Simulation summary

[r2SCAN meta-GGA] Hf-Ag-Zn compound HfAg2Zn3 [P6/mmm, #191]: real part of the dielectric function at 633 nm = -7.3, ε2 at 633 nm = 19
[r2SCAN meta-GGA] Ti-In-Bi compound Ti5InBi2 [I4/mcm, #140]: 11 component of the elastic stiffness tensor in Voigt notation = 203 GPa, 12 component of the elastic stiffness tensor in Voigt notation = 94.8 GPa, 13 component of the elastic stiffness tensor in Voigt notation = 55.5 GPa, 33 component of the elastic stiffness tensor in Voigt notation = 188 GPa, 44 component of the elastic stiffness tensor in Voigt notation = 43.6 GPa, 66 component of the elastic stiffness tensor in Voigt notation = 69.2 GPa
[HSE06 hybrid DFT] SbBrO2F6 [P2/c, #13]: computed bandgap energy = 3.75 eV
[r2SCAN+rVV10 shifted to the HSE06 gap] cesium thallium tin chloride (CsTl2Sn2Cl7) [Imm2, #44]: zero-frequency electronic refractive index = 2.06, high-frequency dielectric constant = 4.24, optical constant n at 589 nm = 2.21, birefringence Δn at long wavelengths = 0.117, Δn(589 nm) = 0.195, Vd = 7.1